Task: estimate the r²SCAN result for the (010) face of O4PoTi (C2/c).
Answer: surface energy 0.6 J/m²

Q: What does r2SCAN+rVV10 give for the (210) surface of MgTe (Fm-3m)?
A: The surface energy is 0.5 J/m².

Q: What does r²SCAN give for the (0001) surface of Cu4Ti11S24 (R-3)?
A: The surface energy is 0.3 J/m².

Task: estimate the r²SCAN result for the (001) face of Co4MnY (I-4m2).
Answer: surface energy 2.0 J/m²

Task: estimate the r²SCAN result for the (041) face of Be2Ge3O8 (Pmn2_1).
Answer: surface energy 1.3 J/m²

Task: estimate the GGA-PBEsol result for the (001) surface of Ba2Pd (I41/amd).
Answer: surface energy 0.4 J/m²

Task: estimate the r²SCAN result for the (401) face of Co2Fe6Mn (C2/m).
Answer: surface energy 2.4 J/m²

Q: What does r²SCAN give for the (112) face of stannite Cu2GeTe4Zn?
A: The surface energy is 0.4 J/m².

Task: estimate the r²SCAN result for the (201) face of Ag2STeTl2 (P2_1/m).
Answer: surface energy 0.2 J/m²

Task: estimate the r²SCAN result for the (120) face of ordered Cd0.5Zn0.5O (Pna2_1).
Answer: surface energy 1.0 J/m²

Task: estimate the r²SCAN result for the (100) surface of Ba2MoO5 (Pna21).
Answer: surface energy 0.6 J/m²

Task: estimate the r²SCAN result for the (010) face of CuMgNaS4Si (Pc).
Answer: surface energy 0.4 J/m²

Task: estimate the r2SCAN+rVV10 result for the (0001) face of CdS2TaTl2 (R3m).
Answer: surface energy 0.4 J/m²

Task: estimate the GGA-PBEsol result for the (100) face of LaO4Sr3 (Pm-3m).
Answer: surface energy 0.7 J/m²

Task: estimate the r2SCAN+rVV10 result for the (101) face of ordered Cd0.375Zn0.625Br2 (C2) (remark: perhaps lowered by a distortion).
Answer: surface energy 0.3 J/m²

Task: estimate the r2SCAN+rVV10 result for the (21-30) surface of wurtzite AlN (P63mc).
Answer: surface energy 2.7 J/m²

Task: estimate the r²SCAN result for the (101) face of Ag2GaInSe2Te2 (C2).
Answer: surface energy 0.5 J/m²

Task: estimate the r²SCAN result for the (0001) surface of Ni2Be2Si (P3m1) (no spin).
Answer: surface energy 2.1 J/m²

Q: What does r2SCAN+rVV10 give for the (110) face of Cl4Cs2Sn (I4/mmm)?
A: The surface energy is 0.1 J/m².

Task: estimate the r²SCAN result for the (20-1) face of MnO4Pt (P2/m) (remark: may be polar).
Answer: surface energy 1.5 J/m²

Q: What does r²SCAN give for the (001) surface of Zn2BiSb3 (P41)?
A: The surface energy is 0.3 J/m².

Q: What does r2SCAN+rVV10 give for the (110) face of As4GeSe8 (F-43m) (remark: perhaps lowered by a distortion)?
A: The surface energy is 0.3 J/m².

Task: estimate the r²SCAN result for the (10-10) face of AuP3Si2 (P3m1) (remark: perhaps lowered by a distortion).
Answer: surface energy 0.6 J/m²

Task: estimate the r²SCAN result for the (100) face of O13Sc6Ti2 (Amm2).
Answer: surface energy 1.2 J/m²